Simulation summary

KNa11Al4F24 (space group P1); r²SCAN; largest coupling of a longitudinal thickness vibration: 0.1 %; largest longitudinal piezoelectric strain coefficient: 1.4 pC/N; largest longitudinal piezoelectric stress coefficient: 0.08 C/m²; largest transverse coefficient e31,f of a clamped film: 0.09 C/m²; largest longitudinal piezoelectric voltage coefficient: 24.8 mV m/N; largest harvesting figure e31,f²/ε: 0.1 GPa